Ti2TaO2N (space group Amm2), partner: Ag(111), face: (0 1 0) by r²SCAN -> work of adhesion W_ad on Ag(111) (r2SCAN) 0.98 J m-2, wetting ratio with the silver (111) surface calculated using the r²SCAN meta-GGA 0.54, r2SCAN interface energy with Ag(111) 1.97 J m-2